DFT results

Calculations on CsRbCdSnTe4 [Fdd2] with HSE06 yield a calculated minimum vertical gap between the valence and conduction bands of 1.61 eV and a calculated band gap including spin-orbit coupling of 1.40 eV.